Computed values

## Ru2SrO6 [P-31m]
UppASD on a fit to orders in HSE06 results
Néel temperature that the spin dynamics takes: 367 K
frequency of the highest magnons at 300 K: 21.9 THz
width of the highest magnons' line at 300 K: 3.3 THz